Simulation summary

Crystal, Case, Functional, Remark, Result
(0001) surface of β-Si3N4 bearing 6.0 NH2 and 6.0 NH per square nanometer, "band of the scissor of NH2 bonded to Si (the lower in wavenumber of 2 such; 2 modes per cell) at the reacting site after the step Ru(chd)(CO)3 → Ru(chd)(CO)2* + CO (chd = 1,3-cyclohexadiene), supercell cross-section 1.5 nm²", DFT (PBEsol), such values missed their lab check in r2SCAN+rVV10; the product may have lower forms, intensity-weighted band center in the harmonic approximation 1444 cm-1
"Ru(0001) + 1/4 ML O (hcp hollows, 2×2)", "gain peak (mostly the symmetric C-H stretch of CH3 bonded to Pt) in the infrared difference spectrum (after less before, reacting groups only, field normal to the surface, 20 cm-1 line width) of the step Pt(MeCp)Me3 → Pt(MeCp)Me2* + Me*, supercell cross-section 1.0 nm²", r2SCAN+rVV10, such values missed their lab check in r2SCAN+rVV10; the product may have lower forms, harmonic vibrational wavenumber ν̃ 2998 cm-1
α-cristobalite SiO2(101) with 4.9 single silanols per nm², "band of the bend of OH bonded to Si (mixed with the Si-O stretch of OH bonded to Si; motion of the slab's own bonds; the 5th highest in wavenumber of 6 such; one mode per cell) at the reacting site before the step Si-O-H* + HfCl4 → Si-O-HfCl3* + HCl (earlier: SiCl4 binds at O-H and loses Cl as HCl, then H2O replaces the grafted group's Cl with OH, releasing HCl (three times)), 1.6 nm² cell", r2SCAN+rVV10, such values missed their lab check in r2SCAN+rVV10, harmonic vibrational wavenumber ν̃ 960 cm-1
"aminated monoclinic HfO2(001), with 3.8 bridging NH2 and 3.8 bridging OH per nm²", "band of the symmetric N-H stretch of NH2 bonded to two Hf (2 modes per cell) at the reacting site before the step N-H* + MoO2Cl2 → N-MoO2Cl* + HCl, 1.1 nm² cell", rev-vdW-DF2, such values missed their lab check in r2SCAN+rVV10, intensity-weighted band center in the harmonic approximation 3377 cm-1